Calculated properties

[r²SCAN on HSE06 geometries] h-BN (P63/mmc), Al on B's site, at the measured lattice, charge -1, spin 1/2, about Cs symmetry, nucleus: N with 3 B at 1.43 to 1.49 Å, 1.49 Å from the atom with the most spin, mean of 2 alike (remark: this charge is never the stable one; in a test radical the isotropic part was over 25% off the all-electron value): isotropic part of the nitrogen-14 hyperfine tensor = 12.3 MHz, ¹⁴N anisotropic hyperfine constant b (A∥ = a + 2b) = 2.15 MHz
[r²SCAN on HSE06 geometries] wurtzite AlN (P63mc), Ga on Al's site next to a vacancy of N, charge +2, spin 1/2, about Cs symmetry, nucleus: N with 4 Al at 1.84 to 1.92 Å, 3.71 Å from the atom with the most spin, mean of 2 alike (remark: in a test radical the isotropic part was over 25% off the all-electron value): isotropic part of the nitrogen-14 hyperfine tensor = 5.57 MHz, ¹⁴N anisotropic hyperfine constant b (A∥ = a + 2b) = 1.73 MHz
[HSE] β-silicon nitride (P63/m), Ti–Al complex (Ti_Si–Al_Si), charge 0, spin 1/2, about C1 symmetry, nucleus: N with 2 Si at 1.77 Å and 1 Al at 1.90 Å, with the most spin: isotropic part of the nitrogen-14 hyperfine tensor = 24.5 MHz, ¹⁴N anisotropic hyperfine constant b (A∥ = a + 2b) = 34.1 MHz, C_Q(¹⁴N) = 3.95 MHz, asymmetry parameter η = 0.51, net unpaired spin inside the atomic Voronoi polyhedron = 0.687 electrons, integrated s spin density inside the atomic PAW sphere = 0.018 electrons
[HSE] wurtzite gallium nitride, Zn–Mg complex (Zn_Ga–Mg_Ga), charge -1, spin 1/2, about C1 symmetry, nucleus: N with 3 Ga at 1.92 to 1.94 Å and 1 Zn at 2.01 Å, 3.15 Å from the atom with the most spin: isotropic part of the nitrogen-14 hyperfine tensor = 10.8 MHz, ¹⁴N anisotropic hyperfine constant b (A∥ = a + 2b) = 6.71 MHz, C_Q(¹⁴N) = 0.64 MHz, asymmetry parameter η = 0.55, net unpaired spin inside the atomic Voronoi polyhedron = 0.128 electrons, integrated s spin density inside the atomic PAW sphere = 0.005 electrons